Computed values

- monoclinic B₈NbV₇ [C2]: PBEsol D(E) averaged from about 0.4 eV below to about 0.4 eV above EF 0.354 states/eV per atom, mixing enthalpy with respect to I41/amd VB and I41/amd NbB 30.48 meV/atom
- Co2PtAl3 [P2/m]: LDA D(E) averaged from about 0.4 eV below to about 0.4 eV above EF 0.474 states/eV per atom